r²SCAN+rVV10 on rescaled r²SCAN geometries run on cubic gold (space group Fm-3m), bound vacancy–chlorine pair, Cl next to 12 Au (remark: not checked against measurements; the small cell strains the interstitial, raising its energy) finished: binding energy Eb between the vacancy and the Cl interstitial (zero-point vibrations omitted, positive if binding is favourable) = 2.72 eV, zero-point-corrected vacancy binding energy E_bind of interstitial Cl (ZPE from r2SCAN, positive when binding is favorable) = 2.74 eV
r²SCAN+rVV10 on rescaled r²SCAN geometries run on cubic trinickel silicide (space group Pm-3m), Cl bound to the Ni vacancy, Cl next to 4 Ni and 4 Si (remark: not checked against measurements; the small cell strains the interstitial, raising its energy) finished: binding energy Eb between the vacancy and the Cl interstitial (zero-point vibrations omitted, positive if binding is favourable) = 4.31 eV, zero-point-corrected vacancy binding energy E_bind of interstitial Cl (ZPE from r2SCAN, positive when binding is favorable) = 4.32 eV